DFT results

r²SCAN+rVV10 gives the reaction N-H* + AlMe2(OiPr) → N-AlMe(OiPr)* + CH4 (first ligand exchange) on α-cristobalite SiO2(101) with 4.9 NH2 per nm² (1.63 nm² cell) (remark: the surface is metastable, as it has a lower form) a d(H–C) at the TS (bond formed) of 1.52 angstrom, a d(Al–N) at the TS (bond formed) of 1.95 angstrom, a TS bond length of the N–H bond that is cleaved of 1.22 angstrom, a TS bond length of the Al–C bond that is cleaved of 2.26 angstrom and a lower bound on ν‡ (imaginary mode, absolute value) of 1097 cm-1. r²SCAN+rVV10 gives the reaction C6H15O3Si* + H2 → Si(nPr)(OMe)3 + H* at a full inhibitor layer of trimethoxy(propyl)silane (bound by Si(nPr)(OMe)3 → SiC6H15O3* + ½ H2; 1.9 per nm²) on clean Ru(0001) surface (1.57 nm² cell) (remark: the reference surface relaxed to a lower form) a dTS(H–C) of the bond formed in the reaction of 1.45 angstrom, a H-H distance at the transition state, for a bond that the reaction breaks of 2.32 angstrom, a dTS(C–Ru) of the bond cleaved in the reaction of 2.34 angstrom, a shorter of the two scissile oxygen–ruthenium bond distances at the transition state of 2.30 angstrom, an oxygen–ruthenium distance in the transition state for the longer of the two such bonds broken in the reaction of 2.31 angstrom and a lower limit on the imaginary-mode wavenumber at the TS of 882 cm-1. r²SCAN+rVV10 gives the reaction N-AlMe2* + NH3 → N-AlMe(NH2)* + CH4 (co-reactant's ligand exchange; following N-H* + AlMe3 → N-AlMe2* + CH4; the grafted Al is bonded to one N and one NH2 of the surface) on AlN(10-10) with full NH2 coverage of the surface Al sites and full H coverage of the surface N sites (one per site) (0.93 nm² cell) a d(H–C) at the TS (bond formed) of 1.50 angstrom, a d(Al–N) at the TS (bond formed) of 1.93 angstrom, a TS bond length of the N–H bond that is cleaved of 1.23 angstrom, a TS bond length of the Al–C bond that is cleaved of 2.37 angstrom and a lower bound on ν‡ (imaginary mode, absolute value) of 1192 cm-1. r²SCAN+rVV10 predicts that the reaction O-H* + (O)2GaEt* → (O)3Ga* + C2H6 (later ligand exchange; following O-H* + GaEt3 → O-GaEt2* + C2H6 and then O-H* + O-GaEt2* → (O)2GaEt* + C2H6; the grafted Ga is bonded to two O and two OH of the surface) on hydroxylated β-Ga2O3(010) surface (5.8 terminal OH nm⁻², 5.8 bridging OH nm⁻²) (1.37 nm² cell) has a d(H–C) at the TS (bond formed) of 1.38 angstrom, a TS bond length of the O–H bond that is cleaved of 1.31 angstrom, a TS bond length of the Ga–C bond that is cleaved of 2.22 angstrom and a lower bound on ν‡ (imaginary mode, absolute value) of 1430 cm-1.